Computed values

Task: estimate the PBEsol result for hexagonal close-packed Y ((0001) biaxial strain, ε = +2.4%).
Answer: lowest optical phonon at the zone centre (negative if imaginary) 94.64 cm⁻¹

Task: estimate the PBEsol result for Al5 As5 In2 Sb2 (R3m).
Answer: lowest optical phonon at the zone centre (negative if imaginary) 22.95 cm⁻¹

Task: estimate the PBE+D3 result for the gallium aluminum arsenide GaAl<sub>2</sub>As<sub>3</sub> (P3m1) (using the GaAl<sub>2</sub>P<sub>3</sub> cell parameters).
Answer: lowest optical phonon at the zone centre (negative if imaginary) 51.96 cm⁻¹

Q: What does r2SCAN give for Th<sub>2</sub>Pd intermetallic (I4/mcm)?
A: The lowest optical phonon at the zone centre (negative if imaginary) is 60.42 cm⁻¹.

Q: What does rigid-ion Morse (force field) give for the cobalt magnesium oxide CoMg<sub>5</sub>O<sub>6</sub> (P3m1)?
A: The lowest optical phonon at the zone centre (negative if imaginary) is 69.86 cm⁻¹.

Q: What does PBE give for Ba2 O6 Sb1 V1 (Amm2)?
A: The lowest optical phonon at the zone centre (negative if imaginary) is -125.3 cm⁻¹.

Task: estimate the PBEsol result for Ba2 O6 Te1 Zn1 (Fm-3m) ((001) biaxial strain, ε = -1%).
Answer: lowest optical phonon at the zone centre (negative if imaginary) 98.61 cm⁻¹

Q: What does PET-MAD-S 1.6 (machine-learned potential) give for the hafnium platinum nickel germanide Hf<sub>2</sub>PtNiGe<sub>2</sub> (P-4m2) (+2% equibiaxial strain in (001), other strain components zero)?
A: The lowest optical phonon at the zone centre (negative if imaginary) is 92.21 cm⁻¹.

Q: What does PBEsol give for CdHgSSe (P3m1) (-1.6% uniaxial strain along [0001])?
A: The lowest optical phonon at the zone centre (negative if imaginary) is 25.92 cm⁻¹.

Task: estimate the MACE-MPA-0 (machine-learned potential) result for CdHg2Te3 (C222).
Answer: lowest optical phonon at the zone centre (negative if imaginary) 24.07 cm⁻¹

Task: estimate the PBE result for the platinum arsenide PtAs<sub>2</sub> (C2/c).
Answer: lowest optical phonon at the zone centre (negative if imaginary) 60.31 cm⁻¹

Q: What does rev-vdW-DF2 give for the vanadium carbide VC (P6<sub>3</sub>/mmc)?
A: The lowest optical phonon at the zone centre (negative if imaginary) is 326.1 cm⁻¹.